{"formula": "GeZnO2", "sg": "P3m1", "xc": "DFT-r2SCAN", "average electron effective mass [m_0]": 0.34}